Simulation summary

According to PET-OMat-S (machine-learned potential), B4P2AsSb (space group R3m, No. 160) has a mean atomic volume of 13.9 Å³/atom. At the LDA level, V2MoAl (space group P4_2/mmc, No. 131) shows a mean atomic volume of 13.6 Å³/atom.